orthorhombic Hf3Mg3NiPd5 (Cmm2), external pressure of 8 GPa; r2SCAN meta-GGA; lowest optical phonon frequency at Γ (imaginary shown as negative) 65.71 cm-1